First-principles data

the gas-phase dissociation YOBr⁺ → YBr⁺ + O was studied in ωB97M-V//ωB97X-D3(BJ) (remark: not checked against measurements), where its E_diss at 0 K equals 4.31 eV. Within ωB97M-V//ωB97X-D3(BJ), the gas-phase dissociation SnH(OH)3⁺ → SnH(OH)2⁺ + OH (remark: not checked against measurements) is found to have an E_diss at 0 K of 1.18 eV. the gas-phase dissociation Sn(OMe)2⁻ → Sn(OMe)⁻ + OCH3 was studied in ωB97M-V//ωB97X-D3(BJ) (remark: not checked against measurements), where its E_diss at 0 K equals 3.26 eV. the gas-phase dissociation Cp⁻ → C5H4 (SMILES [C]1C=CC=C1) + H⁻ (parent molecule: cyclopentadienyl radical) was studied in ωB97M-V//ωB97X-D3(BJ) (remark: not checked against measurements), where its E_diss at 0 K equals 5.86 eV.